Calculated properties

[DFT (PBEsol)] AlScN2 (P3m1), carbon-for-nitrogen substitution (CN) (site 2 of 6), 1 of 18 replaced: total spin magnetic moment of the cell = 1 μB, largest local magnetic moment (spin contribution) = 0.334 μB
[PBE+U] NbMnLiO4 (P4_322), neutral manganese vacancy (VMn), 28-atom simulation cell: total spin magnetic moment of the cell = 13 μB, largest local magnetic moment (spin contribution) = 4.613 μB
[DFT (r2SCAN)] AlCs3O3 (P2_1/c), phosphorus-for-oxygen substitution (PO) (site 2 of 3), 1 of 12 replaced: total spin magnetic moment of the cell = 1 μB, largest local magnetic moment (spin contribution) = 0.336 μB
[DFT (r2SCAN)] MnVSr3O8 (R3m), neutral strontium vacancy (Vac_Sr) (site 1 of 3), 26-atom simulation cell (remark: doubtful: the moment doesn't fit the electron count, so bands are partly filled on this k-mesh): total spin magnetic moment of the cell = 2.125 μB, largest local magnetic moment (spin contribution) = 1.155 μB